- triclinic Al3Ga5C2O8 [#1]: HISS (remark: doubtful: it includes the strain energy of another functional's geometry) formation energy referenced to the Cmc21 phases of Al4CO4 and Ga4CO4 -3.603 meV per atom